First-principles data

Formula	System	Functional	Remark	Result
Cl-covered Ge(001)-2×1	reaction GeCl2(g) + Cl* → GeCl3* (insertion in a surface bond) at a surface Ge atom, 2.56 nm² cell	ωB97M-V//r²SCAN+rVV10 with a CCSD(T) cluster correction	not checked against measurements	barrier height referenced to the adsorbed state 0.70 eV; ETS − E(separated reactants) 0.37 eV; Ea,rev 1.29 eV; ΔE‡_overall, largest rise from any state to a subsequent one 0.70 eV
α-cristobalite SiO2(101) with 4.9 single silanols per nm²	reaction O-SiCl3* + N2H4 → O-SiCl2(NHNH2)* + HCl (co-reactant's ligand exchange; following O-H* + SiCl4 → O-SiCl3* + HCl; the grafted Si is bonded to one O of the surface), 1.63 nm² cell	HSE06-D3(BJ)//r²SCAN+rVV10	r2SCAN+rVV10 missed its lab check on barriers; a lower path may exist	E_act (adsorbed reactants → TS) 0.78 eV; barrier height measured from the separated reactants -0.21 eV; backward activation energy from the adsorbed product complex 0.20 eV; largest energy rise from any state to any later state along the reaction coordinate, including product desorption 1.04 eV
clean (110) face of GaSb	reaction Si2H6(g) → SiH3* + SiH3* (dissociative adsorption; SiH3 goes to the Sb atom and SiH3 to the Ga atom) at two bonded surface atoms (bare Ga and bare Sb), 1.58 nm² cell	RPBE//r²SCAN+rVV10	r2SCAN+rVV10 missed its lab check on barriers	barrier height referenced to the adsorbed state 1.39 eV; ETS − E(separated reactants) 1.64 eV; Ea,rev 1.64 eV; ΔE‡_overall, largest rise from any state to a subsequent one 1.64 eV
chlorinated α-Al₂O₃(0001) (5.1 nm⁻² terminal Cl, 5.1 nm⁻² μ-OH)	reaction O-H* + Ta(NMe2)5 → O-Ta(NMe2)4* + HNMe2 (first ligand exchange), 1.37 nm² cell	ωB97M-V//r²SCAN+rVV10	r2SCAN+rVV10 missed its lab check on barriers; a higher saddle may lie on the way	transition-state energy relative to an intermediate 4.04 eV; ETS − E(separated reactants) 1.31 eV; barrier for the back reaction out of an intermediate 3.22 eV
Cl-terminated Si(100)-(2×1) (one Cl per dimer atom)	etch step (*Si)2(*SiCl)SiCl + H2O(g) + H2O(g) → (*Si)2(*SiCl)Si(OH) + HCl(g) + H2O(g) (H2O replacing Cl, with a second H2O as the proton's relay), 1.18 nm² cell	HSE06-D3(BJ)//r²SCAN+rVV10 with a CCSD(T) cluster correction	r2SCAN+rVV10 missed its lab check on barriers	activation energy Ea referenced to the path's starting point 0.38 eV
β-Si₃N₄(0001) (NH₂: 6.0/nm², NH: 6.0/nm²)	reaction N-H* + TiCp(NMe2)3 → N-Ti(C5H5)(NMe2)2* + HNMe2 (first ligand exchange), 1.50 nm² cell	HSE06-D3(BJ)//r²SCAN+rVV10 with a ωB97M-V cluster correction	r2SCAN+rVV10 missed its lab check on barriers	E_act (adsorbed reactants → TS) 1.60 eV; barrier height measured from the separated reactants 0.73 eV; backward activation energy from the adsorbed product complex 0.17 eV